Y2ScN3 (Immm), N vacancy, site 4j at 0.5 0 0.16 by r2SCAN with HSE06 band edges (remark: further charges may be stable; By its imaginary polar vibration the perfect crystal would distort at 0 K, and these numbers are for the undistorted form; Its formation energy is below zero at every Fermi level, so either the crystal takes up this defect in bulk, or a competing phase that would limit it isn't listed) → zero phonon line (electron capture at charge +3) 0.77 eV, relaxation energy (electron capture at charge +3) 0.45 eV, mean phonon energy (electron capture at charge +3) 52 meV, lower bound on the Huang Rhys factor (electron capture at charge +3) 8.6, classical barrier to nonradiative capture (electron capture at charge +3) 0.05 eV